the (110) NiAu2 surface (space group I4/mmm, tetragonal) (6.0 Å slab) was studied in DFT-LDA (remark: doubtful: it includes the strain energy of another functional's geometry), where its surface energy equals 2.10 J/m².
the (100) Ti2CoIn surface (space group C2/m, monoclinic) (6.2 Å slab) was studied in HSEsol (remark: doubtful: it includes the strain energy of another functional's geometry), where its surface energy equals 1.86 J/m².
the (10-11) HfTi6Sn4 surface (space group R-3m, rhombohedral) (9.5 Å slab) was studied in DFT (r2SCAN), where its surface energy equals 1.69 J/m².
Within DFT (r2SCAN), the (10-10) surface of MgLaZn (space group P-62m) (19.1 Å film) is found to have a surface energy of 1.05 J/m².